Simulation summary

AuSn₃Sr₂Zn₄ (space group P4̄m2), neutral vacancy on the Zn sublattice (site 3 of 3), 30-site supercell, all Δμ = 0 relative to the elemental phases | PET-OMat-S (machine-learned potential) | formation energy 0.35 eV
AuBa₂Sr (space group P4/mmm), Ba-site Cs, site fraction 1/16 | AM05 (remark: doubtful: it includes the strain energy of another functional's geometry) | substitution energy 0.87 eV